Computed values

Task: estimate the r2SCAN meta-GGA result for a Si-on-In substitution in Hf3InN2 (P6_3/mmc, #194) (1 out of 6).
Answer: density of states within about 0.4 eV of the Fermi level 0.352 states/eV per atom

Q: What does r2SCAN meta-GGA give for La3RhPt2In3 (P-62m, #189)?
A: The energy of formation is -1.02 eV per atom.

Q: What does TM give for Sc2Ir6B (Fm-3m)?
A: The calculated band gap is 0.00 eV.

Q: What does r2SCAN+SOC give for a Sn-on-Al substitution in Pd3Al (I4/mcm, #140) (1 out of 8)?
A: The density of states within about 0.4 eV of the Fermi level is 0.497 states/eV per atom.

Task: estimate the r2SCAN+D3(BJ) result for PdNb2S6 (C2/m).
Answer: mean distance from S to its 3 nearest neighbours 2.467 Å

Task: estimate the r2SCAN meta-GGA result for NaLiPb2S3 (Cm).
Answer: hole mass (harmonic mean over directions) 1.375 m_e, shear modulus (Hill average) 15.31 GPa, Young's modulus (Hill average) 37.86 GPa, Poisson's ratio (Hill average) 0.236, longitudinal speed of sound in a polycrystal 3.005 km/s and transverse speed of sound in a polycrystal 1.765 km/s

Q: What does optPBE-vdW give for the (11-20) facet of La2Rh (R-3m, #166) (6.4 Å thick) (remark: doubtful: it includes the strain energy of another functional's geometry)?
A: The surface energy is 0.96 J/m².

Task: estimate the r2SCAN meta-GGA result for a neutral Pb monovacancy (site 2 of 2) in TaFe2Pb3O9 (P-3m1, #164) (30-atom supercell) (remark: doubtful).
Answer: spin polarisation near the Fermi level 25.28 %

Q: What does MS1 give for V3Ir5 (Amm2, #38)?
A: The volume is 13.5 Å³ per atom.

Q: What does PET-OMAD-S (machine-learned potential) give for SrIn5 (P6/mmm, #191)?
A: The volume is 26.5 Å³ per atom.

Q: What does PBEsol+U give for the (001) facet of CaMnF6 (Fm-3m, #225) (4.0 Å thick)?
A: The ionization potential is 7.84 eV.

Q: What does r2SCAN meta-GGA give for the (11-20) facet of CoCu (R-3m, #166) (7.4 Å thick)?
A: The work function is 4.45 eV.

Q: What does r2SCAN meta-GGA give for HgAlGaTe2Se2 (P1)?
A: The shear modulus (Hill average) is 18.73 GPa, the Young's modulus (Hill average) is 47.35 GPa, the energy of mixing from HgGa2Te2Se2 and HgAl2Te2Se2 in the P1 structure is 2.535 meV/atom, the Poisson's ratio (Hill average) is 0.264, the longitudinal speed of sound in a polycrystal is 3.202 km/s and the transverse speed of sound in a polycrystal is 1.814 km/s.

Q: What does DFT (PBEsol) give for a neutral Co-on-Ni antisite defect in Co2Pt3Ni (P-3, #147) (36-atom supercell)?
A: The mean outward shift of the defect site's first shell of neighbours is -0.008 Å and the largest shift of a host atom is 0.026 Å.

Q: What does r2SCAN meta-GGA give for HfTi3In2Al2 (I4mm, #107)?
A: The density is 6.943 g/cm³, the mean distance to the nearest neighbour is 2.854 Å, the lattice constant a is 4.142 Å, the lattice constant c is 16.89 Å, the mean distance from Ti to its 12 nearest neighbours is 2.942 Å and the mean distance from Hf to its 12 nearest neighbours is 2.972 Å.

Task: estimate the r2SCAN+D3(BJ) result for a neutral vanadium-on-Nb antisite defect in Nb2VPd9 (P4/mmm, #123) (24-atom supercell) (remark: doubtful: the run may have ended in a false, metastable or unconverged electronic or spin state).
Answer: net spin moment of the cell 6.858 μB and largest spin moment on one atom 2.199 μB